First-principles data

compound & space group & theory & mean atomic volume [A^3/atom] \\
\hline
Y$_2$Sc & R3m & r2SCAN meta-GGA & 30.5 \\
Sc3Mg3PdGe2 & P-62m & r2SCAN meta-GGA & 19.2 \\
La3IrC4 & C2/m & r2SCAN meta-GGA & 18.1 \\
MnCoB$_2$ & P2$_1$/m & r2SCAN meta-GGA & 8.0 \\
ScMnRuH$_6$ & F$\bar{4}$3m & r2SCAN meta-GGA & 8.0 \\
Ba$_3$InGa$_2$O$_8$ & C2/m & r2SCAN meta-GGA & 15.8 \\
CsSrYCl6 & P312 & r²SCAN+rVV10 & 36.6 \\
YPdAgSi$_2$ & I$\bar{4}$m2 & r2SCAN meta-GGA & 17.6 \\